r2SCAN0 predicts that C14H10N4O4 (P-1, #2) has a computed band gap of 5.25 eV.
DFT-PBEsol predicts that Sn4LiKBr10 (I422, #97) has an energy of formation of -1.10 eV per atom.
LDA (VWN) gives BaSrHf2O6 (Fm-3m) a computed band gap of 3.56 eV.
OFR2 gives Sn2Sc2Ba2O (I4/mmm, #139) a volume of 26.9 Å³ per atom.
optB88-vdW predicts that MoPtO4 (P2/c, #13) has a computed band gap of 0.00 eV.
DFT-PBEsol predicts that La2Ni4GaAl3 (P-4m2) has a density of states within about 0.2 eV of the Fermi level of 0.797 states/eV per atom.
mBEEF gives Pt4VSi5 (P3m1, #156) (remark: doubtful: it includes the strain energy of another functional's geometry) an energy of formation of -0.51 eV per atom.
RPA@r2SCAN predicts that Pb2GeO4 (I4/mmm) has an energy of formation of -1.43 eV per atom.
MVS gives Fe2WNb3 (P4/mmm, #123) (moments aligned ferromagnetically) a density of states within about 0.4 eV of the Fermi level of 0.854 states/eV per atom, a spin polarisation near the Fermi level of 17.94 % and a largest spin moment on one atom of 2.491 μB.
OFR2 gives NiCo2MoSi5 (Cm, #8) a density of states within about 0.2 eV of the Fermi level of 0.116 states/eV per atom.
DFT-r2SCAN gives In2WOF5 (I4mm, #107) (under 6 GPa) a change in volume of -18.25 %.
TASK predicts that WO3 (P6322, #182) has an onset of strong absorption (10 per μm) of 2.644 eV, a reflectance at 589 nm of 25.60 %, a refractive index at 589 nm of 3.049, an extinction coefficient at 589 nm of 0.008, a refractive index at 193 nm of 1.114 and an extinction coefficient at 193 nm of 1.459. When WO3 (P21/c) is measured, the refractive index is 2.3.
HSE06+D3 predicts that tetradymite-type Bi2Te2Se (R-3m) (+0.75% uniaxial strain along [1-100]) has a lattice constant a of 4.313 Å, a lattice constant c of 30.55 Å, a density of 7.649 g/cm³, a mean distance to the nearest neighbour of 3.041 Å, a shortest distance from Se to its first shell of neighbours of 3.089 Å and a longest distance from Se to its first shell of neighbours of 3.094 Å. Experimentally, unstrained Bi2Te2Se (kawazulite, R-3m) has a density of 7.5 g/cm³. Experimentally, unstrained Bi2Te2Se (tetradymite type, R-3m) has a = 4.298 Å.
DFT-HSE06 gives NbY6Se12 (R-3, #148) (remark: doubtful: it includes the strain energy of another functional's geometry) an energy of formation of -1.73 eV per atom.
DFT-PBEsol gives Ag2CaS2 (P-3m1, #164) (under 10 GPa) a hole mass (harmonic mean over directions) of 0.384 m_e and a median energy of the optical transitions of 5.060 eV.
TASK predicts that Hg4Mg4S7Se (P3m1, #156) has a mean electron mass of 0.21 electron masses.
evGW0@r2SCAN predicts that AlAgMgSe3 (Cm, #8) has a computed smallest direct gap of 2.397 eV.
HSE06+D3 predicts that AlGaS3 (R3m) has a computed smallest direct gap of 2.113 eV.
DFT-r2SCAN predicts that CdTe (R3m, #160) has an elastic constant C33 of 68.60 GPa, an elastic constant C44 of 11.75 GPa, a Poisson's ratio (Hill average) of 0.346, a longitudinal speed of sound in a polycrystal of 3.221 km/s, a transverse speed of sound in a polycrystal of 1.565 km/s and an elastic Debye temperature of 159.6 K. Measurements on CdTe (phase not stated) find a Debye temperature of 158 K (low-temperature limit). Measurements on CdTe (zincblende, F-43m) find a Poisson's ratio of 0.41, a longitudinal speed of sound of 3.4 km/s (300 K) and a transverse speed of sound of 1.7 km/s (300 K).
PBEsol+SOC gives CrCa2O3I (P4/nmm, #129) a largest spin moment on one atom of 2.693 μB and a largest orbital moment on one atom, in size of 0.033 μB.
DFT-r2SCAN predicts that Ga3NAs2 (Imm2) has a density of states within about 0.2 eV of the Fermi level of 0.020 states/eV per atom.
DFT-PBEsol predicts that Fe2Mn (Fmmm, #69) (+1.6% isotropic strain within the (001) plane) has a longest distance from Mn to its first shell of neighbours of 2.433 Å and a strain normal to the (001) plane of -1.157 %.
HSE12s gives Ni6Sc2B (Fm-3m, #225) (under uniaxial strain of +0.8% in the [110] direction) a computed band gap of 0.00 eV.
DFT-PBEsol gives Ga2Se3 (P61, #169) (lattice fixed to that of Ga2S3) a hole mass (harmonic mean over directions) of 0.293 m_e.